First-principles data

When one N2 molecule on free-standing graphene with a divacancy whose 4 rim atoms are replaced by O (at the transition state for passing through) is calculated with r2SCAN+rVV10, the pore dilation (average lateral displacement of the closest sheet atoms away from the guest species) is 0.20 angstrom. When a pristine free-standing hexagonal SiO$_{2}$ bilayer with one He atom on it (in its potential minimum located within the opening) is calculated with r2SCAN+rVV10, the aperture widening (mean in-plane retreat of the nearest O atoms from the guest) is 0.01 angstrom and the aperture widening (mean in-plane retreat of the nearest Si atoms from the guest) is 0.00 angstrom.